According to GGA-PBEsol, neutral Si on the Te site (site 2 of 2) in Sc₈SiAs₃Te₄ [#166] (pure-element reservoirs, 32-atom supercell) has a ΔE_f of 1.51 eV. At the GGA-PBEsol level, TaTiV₃Cu [#160] shows a density of states within about 0.4 eV of the Fermi energy of 1.167 states/eV per atom and an excess enthalpy over a mechanical mixture of R-3m Ti₂V₃Cu and R-3m Ta₂V₃Cu of 4.104 meV/atom. At the HISS level, RbKSe₅(010) surface [#8] (21.0 Å thick film) shows a calculated band gap of 2.03 eV. At the r²SCAN+SOC level, Rb₂NaIrBr₆ [#164] shows a calculated band gap of 1.87 eV.